Simulation summary

Task: estimate the r²SCAN result for Ca2AsSb2 in Immm.
Answer: density 4.858 g/cm³, mean distance to the nearest neighbour 3.002 Å, lattice constant a 3.860 Å, lattice constant b 7.886 Å, lattice constant c 8.953 Å and mean distance from the As site to its 8 nearest neighbours 3.008 Å

Task: estimate the PBEsol result for MgPbSeTe in No. 160.
Answer: density 6.755 g/cm³, mean distance to the nearest neighbour 2.909 Å, lattice constant a 4.215 Å, lattice constant c 21.00 Å and mean distance from the Mg site to its 6 nearest neighbours 2.882 Å

Q: What does r²SCAN give for TaRbF6 in No. 225 (-1% uniaxial deformation along [001])?
A: The density is 3.032 g/cm³, the mean distance to the nearest neighbour is 2.014 Å, the shortest distance from Ta to its first shell of neighbours is 1.906 Å, the longest distance from Ta to its first shell of neighbours is 1.907 Å and the mean transverse strain is 0.058 %.

Q: What does r²SCAN give for Ga2Ir in No. 225?
A: The density is 10.84 g/cm³, the mean distance to the nearest neighbour is 2.546 Å, the lattice constant a is 5.880 Å and the mean distance from the Ga site to its 4 nearest neighbours is 2.546 Å.

Q: What does r²SCAN give for CaYAgTe3 in Cmcm?
A: The density is 5.737 g/cm³, the mean distance to the nearest neighbour is 2.908 Å, the lattice constant a is 4.329 Å, the lattice constant b is 14.50 Å, the lattice constant c is 11.43 Å and the mean distance from the Ca site to its 10 nearest neighbours is 3.519 Å.

Task: estimate the r²SCAN result for Cd2HgZn3O6 in P3m1.
Answer: density 7.082 g/cm³, mean distance to the nearest neighbour 2.027 Å, lattice constant a 3.354 Å, lattice constant c 17.27 Å and mean distance from the Cd site to its 4 nearest neighbours 2.167 Å

Task: estimate the r²SCAN result for GaMg2CsSe4 in No. 121.
Answer: density 4.096 g/cm³, mean distance to the nearest neighbour 2.592 Å, lattice constant a 6.936 Å, lattice constant c 9.557 Å and mean distance from the Mg site to its 2 nearest neighbours 2.674 Å

Task: estimate the r²SCAN result for AgGaPH in P3m1.
Answer: density 5.420 g/cm³, mean distance to the nearest neighbour 2.006 Å, lattice constant a 3.713 Å, lattice constant c 5.376 Å and mean distance from the Ag site to its 3 nearest neighbours 2.356 Å

Task: estimate the r²SCAN result for Sb3Se2 in R-3m.
Answer: density 6.098 g/cm³, mean distance to the nearest neighbour 2.871 Å, lattice constant a 4.102 Å, lattice constant c 29.34 Å and mean distance from the Se site to its 6 nearest neighbours 3.142 Å

Task: estimate the HSE06 result for SnCdMgSe2S in No. 8.
Answer: density 5.422 g/cm³, mean distance to the nearest neighbour 2.771 Å, lattice constant a 20.93 Å, lattice constant b 3.992 Å, lattice constant c 6.917 Å and β of the conventional cell 109.2 °

Q: What does r²SCAN give for HfSrBaS4 in No. 11?
A: The density is 4.308 g/cm³, the mean distance to the nearest neighbour is 2.570 Å, the lattice constant a is 7.113 Å, the lattice constant b is 6.997 Å, the lattice constant c is 8.655 Å and the β of the conventional cell is 107.9 °.

Q: What does r²SCAN+D3(BJ) give for In5N4 in No. 166?
A: The density is 8.347 g/cm³, the mean distance to the nearest neighbour is 2.334 Å, the lattice constant a is 3.306 Å, the lattice constant c is 39.73 Å and the mean distance from the In site to its first shell of neighbours is 2.335 Å.

Task: estimate the r²SCAN result for IrLiRb2I5Br in No. 8.
Answer: density 4.793 g/cm³, mean distance to the nearest neighbour 2.836 Å, lattice constant a 13.70 Å, lattice constant b 7.939 Å, lattice constant c 6.971 Å and β of the conventional cell 97.77 °

Q: What does PBEsol give for LaGdN2 in No. 166?
A: The density is 8.171 g/cm³, the mean distance to the nearest neighbour is 2.522 Å and the mean distance from N to its 6 nearest neighbours is 2.545 Å.

Task: estimate the r²SCAN result for AlHf4TiC2 in No. 187.
Answer: density 10.12 g/cm³, mean distance to the nearest neighbour 2.451 Å, lattice constant a 3.232 Å, lattice constant c 14.74 Å and mean distance from the Hf site to its 3 nearest neighbours 2.267 Å

Q: What does r²SCAN+rVV10 give for MoOBr2I2 in No. 12?
A: The density is 5.238 g/cm³, the mean distance to the nearest neighbour is 2.354 Å, the lattice constant a is 13.15 Å, the lattice constant b is 3.747 Å, the lattice constant c is 9.144 Å and the β of the conventional cell is 132.3 °.